Computed values

Task: estimate the r²SCAN+rVV10 result for amorphous Ge35As17Te48 (at.%) (remark: a learned potential made the glass; its conductivities tend to be high).
Answer: Cahill-Pohl lower limit to the thermal conductivity at 300 K 0.29 W m⁻¹ K⁻¹, Cahill minimum lattice thermal conductivity κ_min at high temperature 0.29 W m⁻¹ K⁻¹, longitudinal elastic wave speed 2.46 km/s and shear wave speed 1.37 km/s

Q: What does r²SCAN+rVV10 give for amorphous SiO2–Y2O3 (94.2 mol% SiO2, 5.8 mol% Y2O3) (remark: a learned potential made the glass; the cells have voids)?
A: The Cahill-Pohl lower limit to the thermal conductivity at 300 K is 0.92 W m⁻¹ K⁻¹, the Cahill minimum lattice thermal conductivity κ_min at high temperature is 1.0 W m⁻¹ K⁻¹, the longitudinal elastic wave speed is 5.07 km/s and the shear wave speed is 3.07 km/s.

Q: What does r²SCAN+rVV10 give for amorphous Ge13Se56S31 (at.%) (remark: a learned potential made the glass; its conductivities tend to be high)?
A: The Cahill-Pohl lower limit to the thermal conductivity at 300 K is 0.24 W m⁻¹ K⁻¹, the Cahill minimum lattice thermal conductivity κ_min at high temperature is 0.24 W m⁻¹ K⁻¹, the longitudinal elastic wave speed is 2.04 km/s and the shear wave speed is 1.03 km/s.

Task: estimate the r²SCAN+rVV10 result for amorphous As31Ge17Se29Te23 (remark: a learned potential made the glass; its conductivities tend to be high).
Answer: Cahill-Pohl lower limit to the thermal conductivity at 300 K 0.26 W m⁻¹ K⁻¹, Cahill minimum lattice thermal conductivity κ_min at high temperature 0.27 W m⁻¹ K⁻¹, longitudinal elastic wave speed 2.26 km/s and shear wave speed 1.22 km/s

Q: What does r²SCAN+rVV10 give for amorphous Si29Te39S32 (at.%) (remark: a learned potential made the glass; its conductivities tend to be high)?
A: The Cahill-Pohl lower limit to the thermal conductivity at 300 K is 0.26 W m⁻¹ K⁻¹, the Cahill minimum lattice thermal conductivity κ_min at high temperature is 0.26 W m⁻¹ K⁻¹, the longitudinal elastic wave speed is 2.28 km/s and the shear wave speed is 1.26 km/s.

Task: estimate the r²SCAN+rVV10 result for amorphous La2O3–Bi2O3–HfO2 (45 mol% La2O3, 35.1 mol% Bi2O3, 19.8 mol% HfO2) (remark: a learned potential made the glass).
Answer: Cahill-Pohl lower limit to the thermal conductivity at 300 K 0.56 W m⁻¹ K⁻¹, Cahill minimum lattice thermal conductivity κ_min at high temperature 0.58 W m⁻¹ K⁻¹, longitudinal elastic wave speed 3.39 km/s and shear wave speed 1.77 km/s

Task: estimate the r²SCAN+rVV10 result for amorphous Si22Sb12Te27Se39 (at.%) (remark: a learned potential made the glass; its conductivities tend to be high).
Answer: Cahill-Pohl lower limit to the thermal conductivity at 300 K 0.24 W m⁻¹ K⁻¹, Cahill minimum lattice thermal conductivity κ_min at high temperature 0.24 W m⁻¹ K⁻¹, longitudinal elastic wave speed 2.16 km/s and shear wave speed 1.15 km/s

Q: What does r²SCAN+rVV10 give for amorphous Si23As27Se50 (at.%) (remark: a learned potential made the glass; its conductivities tend to be high)?
A: The Cahill-Pohl lower limit to the thermal conductivity at 300 K is 0.28 W m⁻¹ K⁻¹, the Cahill minimum lattice thermal conductivity κ_min at high temperature is 0.28 W m⁻¹ K⁻¹, the longitudinal elastic wave speed is 2.32 km/s and the shear wave speed is 1.25 km/s.

Q: What does r²SCAN+rVV10 give for amorphous Ge26Si18Te19Se37 (at.%) (remark: a learned potential made the glass; its conductivities tend to be high)?
A: The Cahill-Pohl lower limit to the thermal conductivity at 300 K is 0.30 W m⁻¹ K⁻¹, the Cahill minimum lattice thermal conductivity κ_min at high temperature is 0.31 W m⁻¹ K⁻¹, the longitudinal elastic wave speed is 2.55 km/s and the shear wave speed is 1.41 km/s.

Q: What does r²SCAN+rVV10 give for amorphous Al2O3–GeO2–B2O3 (68.1 mol% Al2O3, 23 mol% GeO2, 8.8 mol% B2O3) (remark: a learned potential made the glass)?
A: The Cahill-Pohl lower limit to the thermal conductivity at 300 K is 1.4 W m⁻¹ K⁻¹, the Cahill minimum lattice thermal conductivity κ_min at high temperature is 1.8 W m⁻¹ K⁻¹, the longitudinal elastic wave speed is 7.38 km/s and the shear wave speed is 4.08 km/s.

Task: estimate the r²SCAN+rVV10 result for amorphous Ge34Te26Se30S10 (at.%) (remark: a learned potential made the glass; its conductivities tend to be high).
Answer: Cahill-Pohl lower limit to the thermal conductivity at 300 K 0.28 W m⁻¹ K⁻¹, Cahill minimum lattice thermal conductivity κ_min at high temperature 0.29 W m⁻¹ K⁻¹, longitudinal elastic wave speed 2.41 km/s and shear wave speed 1.34 km/s

Task: estimate the r²SCAN+rVV10 result for amorphous ZrO2–ZnO–Nb2O5–TeO2 (79 mol% ZrO2, 13.3 mol% ZnO, 2.6 mol% Nb2O5, 5.1 mol% TeO2) (remark: a learned potential made the glass).
Answer: Cahill-Pohl lower limit to the thermal conductivity at 300 K 1.0 W m⁻¹ K⁻¹, Cahill minimum lattice thermal conductivity κ_min at high temperature 1.1 W m⁻¹ K⁻¹, longitudinal elastic wave speed 5.55 km/s and shear wave speed 2.82 km/s

Task: estimate the r²SCAN+rVV10 result for amorphous Al2O3–ZrO2–HfO2 (38.9 mol% Al2O3, 54.2 mol% ZrO2, 6.9 mol% HfO2) (remark: a learned potential made the glass).
Answer: Cahill-Pohl lower limit to the thermal conductivity at 300 K 1.2 W m⁻¹ K⁻¹, Cahill minimum lattice thermal conductivity κ_min at high temperature 1.5 W m⁻¹ K⁻¹, longitudinal elastic wave speed 6.48 km/s and shear wave speed 3.50 km/s

Q: What does r²SCAN+rVV10 give for amorphous HfO2-TiO2 (molar ratio 85:15) (remark: a learned potential made the glass)?
A: The Cahill-Pohl lower limit to the thermal conductivity at 300 K is 0.96 W m⁻¹ K⁻¹, the Cahill minimum lattice thermal conductivity κ_min at high temperature is 1.1 W m⁻¹ K⁻¹, the longitudinal elastic wave speed is 4.99 km/s and the shear wave speed is 2.58 km/s.

Task: estimate the r²SCAN+rVV10 result for amorphous Ge40Se39S21 (at.%) (remark: a learned potential made the glass; its conductivities tend to be high).
Answer: Cahill-Pohl lower limit to the thermal conductivity at 300 K 0.34 W m⁻¹ K⁻¹, Cahill minimum lattice thermal conductivity κ_min at high temperature 0.35 W m⁻¹ K⁻¹, longitudinal elastic wave speed 2.68 km/s and shear wave speed 1.50 km/s

Q: What does r²SCAN+rVV10 give for amorphous SnO2-In2O3-Ga2O3 (molar ratio 55.1:25.4:19.6) (remark: a learned potential made the glass)?
A: The Cahill-Pohl lower limit to the thermal conductivity at 300 K is 0.95 W m⁻¹ K⁻¹, the Cahill minimum lattice thermal conductivity κ_min at high temperature is 1.1 W m⁻¹ K⁻¹, the longitudinal elastic wave speed is 5.15 km/s and the shear wave speed is 2.63 km/s.